Calculated properties

GeSb2Se4, two-dimensional structure, two layers, parallel, Se over a deeper Se by LDA (remark: doubtful) -> WF 5.74 eV
Au2RbCsTe2 [P2/m], 2 + 2 superlattice by PET-OMat-S (machine-learned potential) (remark: doubtful: it relaxed to a cell whose proportions differ from the given one's by over 8%) -> GH 3.34 GPa, Hill-averaged Young's modulus 8.96 GPa
Zr2GeSiO8 [I-4] by MACE-MPA-0 (machine-learned potential) -> ΔHf -2.94 eV/atom
NiClBr, two-dimensional structure, two layers, turned 180°, Cl over Br by LDA (remark: doubtful) -> conduction band minimum below the vacuum level 5.26 eV
Al2B2N2AsP [P-6m2], 3 + 3 superlattice by PBE+D3(BJ) -> volumetric mass density 3.007 g cm⁻³, avg. NN distance rNN 1.854 angstrom, unit cell dimension a 3.206 angstrom, cell length c 38.99 angstrom, average distance from As to its 3 nearest neighbors 1.865 angstrom, average distance from P to its 3 nearest neighbors 1.851 angstrom
MoNbS4 [P-6m2] by PBE+D3(BJ) -> average volume per atom 17.9 Å3/atom
Al2InN3 [Imm2] by PBE -> average volume per atom 12.2 Å3/atom
Mo2TeSSe2 [R3m], 1 + 1 superlattice by HSEsol -> theoretical band-gap energy 0.76 eV
GaRe3 [I4/mmm] by SCAN (remark: doubtful: it includes the strain energy of another functional's geometry) -> ΔHf 0.26 eV/atom
Mo2S2TeSe [R3m], 2 + 2 superlattice by PBE+D3(BJ) -> bulk modulus K 60 GPa
HfSnGeSiO8 [Cmm2], 1 + 1 superlattice by r2SCAN -> average distance from Hf to its 6 nearest neighbors 2.049 angstrom
SnZnO2 [P4mm], 3 + 3 superlattice by PBE+D3(BJ) -> ΔHf -1.18 eV/atom
AgNiMo2 [Pmm2] by EAM (force field) -> maximum phonon frequency at Γ (simulation cell) 204.0 cm⁻¹
BaSrTi2O6 [R-3m], 2 + 2 superlattice by PBE -> average volume per atom 12.6 Å3/atom
MnNi [P-6m2] by PBEsol (remark: doubtful) -> volumetric mass density 9.189 g cm⁻³, avg. NN distance rNN 2.435 angstrom, unit cell dimension a 2.435 angstrom, cell length c 4.000 angstrom, average distance from Mn to its 12 nearest neighbors 2.440 angstrom
ordered InI0.5Br0.5 [Amm2], 3 + 3 superlattice by PBEsol -> ΔHf -0.66 eV/atom